Calculated properties

With r²SCAN+rVV10, we obtain for a 5-atom Co cluster on bare monoclinic WO3(001) (lowest form found, unreacted with the surface) (remark: this method missed its lab check; the reference is hcp Co, though this method puts fcc lower) an E/atom above the bulk metal of 1.27 eV.
Calculations on a supported Ta cluster (5 atoms) on clean TiO2(110) in the rutile structure (lowest-energy isomer identified, without surface reaction) with PBEsol (remark: the same calculation in r2SCAN+rVV10 missed its lab check; rests on an intact structure that is metastable against reacting with the surface; depends on the slab's thickness) yield an E/atom above the bulk metal of 1.48 eV, a mean adsorption energy per atom relative to free atoms (positive = exothermic) of 7.45 eV and an E_3 + E_2 − E_N (adsorbed clusters, N the total number of atoms) of 2.31 eV.